Calculated properties

* amorphous Al₂O₃ surface with an OH density of 7.2 nm⁻², reaction MoCl5 → MoCl4* + Cl* at a full inhibitor layer of butanoic acid (bound by nPrCOOH + OH* → C4H7O2* + H2O; 4.5 per nm²), less one molecule per cell,, slab cell with a surface area of 1.11 nm²: r²SCAN+rVV10 (remark: not checked against measurements; one patch of a glass that a learned potential made; the reference layer relaxed to a lower form; the slab has a lower form) reaction energy (from the separated reactants to the adsorbed products) -0.33 eV
* amorphous SiO₂ surface with 4.1 F atoms per nm², reaction HfCp(NMe2)3 → Hf(C5H5)(NMe2)2* + NMe2* (opening one of the surface's Si-O bonds; HfCp(NMe2)3 = (cyclopentadienyl)tris(dimethylamido)hafnium), slab cell with a surface area of 1.45 nm²: optB88-vdW//r²SCAN+rVV10 (remark: not checked against measurements; one patch of a glass that a learned potential made; the slab has a lower form) reaction energy (from the separated reactants to the adsorbed products) -1.81 eV
* the reactant complex of the gas-phase reaction HfCp2Cl2 + Si(OH)2(OSiH3)2 → Hf(OSi(OH)(OSiH3)2)CpCl2 + CpH, singlet; second reactant: a molecular model of a geminal silanol; surface modeled: silica: ωB97X-D3(BJ) H-C distance (bond that the reaction forms) 2.99 Å, H-C Mayer bond order (bond that the reaction forms) 0.00
* bare C54-TiSi2(001), Cl atom (bonded to Zr, and to Ti of the surface; Cl-Zr 2.77 Å, Cl-surface Ti 2.64 Å; one of 2 alike) of intact adsorbed ZrCl4, coverage 0.64 per nm²: PBEsol ΔSCF on r²SCAN+rVV10 geometries (remark: not checked against measurements; the thin slab distorts; the surface is metastable, as it has a lower form; partly dissociated, with a bond stretched by over 18%) core-level Cl 2p3/2 binding-energy shift (relative to Cl bonded to Zr in gaseous ZrCl4, after adding the adsorbate-free surface's work function) -3.45 eV
* gaseous PtI4, name: platinum tetraiodide: PBE0-D3(BJ)//ωB97X-D3(BJ) (remark: not checked against measurements; includes a large, rough spin-orbit shift; an electronic state is unsure) vertical ionization energy 8.33 eV
* single platinum adatom on suspended monolayer ZrS₂ (1T polytype) without defects: r²SCAN+rVV10 (remark: this method missed its lab check) binding energy (at its deepest site, against the free atom, positive if bound) 4.98 eV, energy relative to bulk Pt (at its deepest site) 1.13 eV
* InGaZnO₄ (amorphous, bare surface), N atom (bonded to 3 Si, and to Zn of the surface) of intact adsorbed trisilylamine, coverage 0.86 × 10¹⁴ cm⁻²: HSE06 ΔSCF on r²SCAN+rVV10 geometries (remark: its lab check passed, but had no case like this; one small patch, and a learned potential made the glass; at best metastable, as a reacted form is lower) core-level N 1s binding energy (from the vacuum level of the adsorbate-free surface, calibrated to one measured line) 403.66 eV
* near-interfacial V_O in an amorphous HfO₂/InGa₃Zn₂O₈ bilayer, both layers amorphous, 2.0 Å into the amorphous HfO2 from interface 1, total charge +1, reaction: H in the O vacancy → the vacancy + H on a nearby anion: HISS + transition-state theory with a kT/h prefactor (remark: one path at one site in one model; may include a change elsewhere in the stack; not checked against measurements) log10 of the zero-point-corrected forward rate per second (at 125 °C) -8.0, log10 of the zero-point-corrected forward rate per second (at 400 °C) 0.8
* the reaction CH3CHCH2* → CH3CHCH* + H* on Si-terminated Mo3Si(110): harmonic transition-state theory on optB88-vdW//rev-vdW-DF2 (remark: the same calculation in rev-vdW-DF2 missed its lab check on barriers) log10 of the forward rate constant in s⁻¹ (200 °C) 6.3, log10 of the forward rate constant in s⁻¹ (300 °C) 7.4, log10 of the forward rate constant in s⁻¹ (400 °C) 8.2, log10 of the backward rate constant in s⁻¹ (300 °C, per site at unit coverages) 7.8, log10 of the reaction probability per collision from the gas (300 °C) -4.2
* amorphous InGaZnO_x (In/Ga/Zn molar ratio 1/3/2), O atom (bonded to 2 Ga and 1 Zn; 3.48 Å from the defect) at an O vacancy holding two H (charge 0; as two H on metals; the missing O was bonded to 2 Ga and 1 Zn; nearest metals Ga at 1.7 Å, Zn at 2.0 Å, Ga at 2.0 Å, Ga at 3.1 Å and In at 3.4 Å): r2SCAN (remark: such values missed their lab check; a learned potential made the glass) quadrupole coupling C_Q of ¹⁷O 5.87 MHz, field-gradient asymmetry η 0.18
* non-crystalline In₂O₃, In atom (bonded to 6 O; 3.74 Å from the defect) at an O vacancy holding one H (charge +1; as H on metal; the missing O was bonded to 3 In; nearest metals In at 1.9 Å, In at 2.0 Å, In at 2.9 Å, In at 3.6 Å and In at 3.7 Å): r2SCAN (remark: not checked against measurements; a learned potential made the glass; without the cell's charged background, about 0.2 eV higher per unit of positive charge; with the core hole its sign may differ) initial-state In 1s binding-energy shift (relative to its element's mean in the defect-free film) 0.10 eV, initial-state In 1s binding-energy shift (relative to the same atom without the defect) 0.05 eV
* one additional H atom incorporated in an amorphous W₂N matrix, averaged over structural models, half occupation of the deepest site at equilibrium with ideal-gas H₂: PBEsol on rescaled r²SCAN geometries (remark: not checked against measurements; the glass itself settled at a site, which makes this unsure; a learned potential made the glass) log10 of the gas pressure in bar (25 °C) -7.7, log10 of the gas pressure in bar (100 °C) -4.8, log10 of the gas pressure in bar (400 °C) 0.5
* aqueous cleavage of the Hf-O bond of Hf(OH)3-OAl(OH)2(H2O) (a cluster model of doped or mixed HfO2) by OH⁻, explicit solvation by 3 extra waters, 1 molar etchant, hydrolytic mechanism: r²SCAN-D4/SMD//B3LYP-D4 (remark: this method missed its lab check; includes the metal's uptake of water; the metal may hold too few waters; forms with a further bridge, which can be much lower, were left out) Gibbs energy of the reactant complex relative to the separated reactants (25 °C) -104.8 kJ/mol, Gibbs energy of the transition state relative to the separated reactants (Hf-O breaks, 25 °C) -65.0 kJ/mol, Gibbs energy of the product complex relative to the separated reactants (25 °C) -99.3 kJ/mol
* gas-phase ion-pair formation e⁻ + Ir(thd)(CO) → Ir(CO)⁻ + thd⁺ (rearranged) + e⁻, thd: 2,2,6,6-tetramethyl-3,5-heptanedionato: r²SCAN-D4//ωB97X-D3(BJ) (remark: not checked against measurements) thermochemical threshold energy at 0 K 8.63 eV
* antipolar orthorhombic (Pbca) Hf0.5Zr0.5O2 with Sc on 6.25% of the cation sites and Ta on 6.25% of the cation sites, stress-free, one quasi-random Hf14Zr14Sc2Ta2O64 cell: r²SCAN+rVV10 (remark: not checked against measurements) shortest edge of the pseudocubic cell 4.998 Å, middle edge of the pseudocubic cell 5.055 Å, longest edge of the pseudocubic cell 5.226 Å
* aqueous silicon–hydrogen bond oxidation in the Si(SiH₃)(OH)₂–H cluster model of Si with H₂O₂ as the oxidizer, 1 M etchant, 3 extra explicit solvent waters, competing path to the lowest found, oxidation in multiple steps: ωB97M-V/SMD//B3LYP-D4 (remark: this method missed its lab check; probably too high, as this functional overestimates saddles with a long O-O bond) Gibbs energy barrier at 25 °C (largest rise from the reactants or any minimum reached first) 126.3 kJ/mol
* initially bare Ru(0001), then modified (added H: 5.3 per nm²), recoil ejection of H from the surface, kick along the outward normal to the H atom, which has 3 H-Ru bonds to the surface and is outermost, 0.76 nm² cell at 0 K: r²SCAN molecular dynamics (remark: this method missed its lab check on differences between elements' cohesive energies; from the kinematics of one elastic head-on hit from behind, so not a sputtering threshold) minimum He ion energy to give the threshold recoil 4.61 eV, minimum Ne ion energy to give the threshold recoil 16.3 eV, minimum Ar ion energy to give the threshold recoil 30.8 eV, minimum Kr ion energy to give the threshold recoil 63.0 eV, minimum Xe ion energy to give the threshold recoil 97.9 eV, minimum electron energy to give the threshold recoil 1.36 keV
* a-WO₃ with 4.1 OH/nm² (W native oxide model), reaction O-H* + Ru(tmm)(CO)3 → O-Ru(CO)3(tmm·H)* (Ru(tmm)(CO)3 = tricarbonyl(trimethylenemethane)ruthenium) at a full inhibitor layer of (dimethylamino)trimethylsilane (bound by SiMe3(NMe2) + H* → SiC3H9* + C2H7N; 2.7 per nm²), slab cell with a surface area of 1.46 nm²: r²SCAN+rVV10 (remark: one patch of a glass that a learned potential made) reacting H-C distance at the transition state 1.09 Å, reacting Ru-O distance at the transition state 2.62 Å, reacting O-H distance at the transition state 2.49 Å, reacting Ru-C distance at the transition state 3.04 Å
* amorphous Si3N4 with 4.3 NH2 and 4.3 NH per nm², reaction N-H* + Ru(acac)3 → N-Ru(acac)2* + Hacac (Ru(acac)3 = tris(acetylacetonato)ruthenium) at a full inhibitor layer of acetic acid (bound by AcOH + NH2* → C2H3O2* + NH3; 4.3 per nm²), 1.16 nm² cell: rev-vdW-DF2//r²SCAN+rVV10 (remark: not checked against measurements; crowded by its periodic images; from a constrained structure, not a true saddle; its edge-sharing tetrahedra may be unusually reactive; one patch of a glass that a learned potential made; the slab has a lower form) activation barrier (from the adsorbed state) 4.10 eV
* the reaction CCHCHCHC* → CCHCHCC* + H* on Al/Ir-terminated IrAl(110): rev-vdW-DF2 (remark: this method missed its lab check) activation barrier from the adsorbed reactant 1.93 eV
* TaSi₂ (space group P6₂22), sodium atom occupying a silicon lattice site: optB86b-vdW on r²SCAN geometries (remark: not checked against measurements) solution energy (against bulk Na and bulk Si) 2.96 eV
* ceria (CeO2) (space group Fm-3m), interstitial Na: r2SCAN (remark: this charge state isn't settled) distance from the Na atom to its nearest neighbour, O (charge 0) 2.35 Å
* O + Cd system (two neutral atoms in free space), head-on impact, CM-frame energies, lowest electronic state obtained: scalar-relativistic Hartree-Fock (remark: not checked against measurements) distance of closest approach (at 1000 eV) 0.4599 Å, distance of closest approach (at 3000 eV) 0.2975 Å
* Cu(111) carrying one adatom, reaction CuCl2(py)* → CuCl2(py)(g) (py = pyridine) at the added Cu atom (originally bonded to 3 Cu), A = 1.37 nm² per surface cell: RPBE//r²SCAN+rVV10 (remark: not checked against measurements; a state may be metastable) desorption energy of the etch product 0.95 eV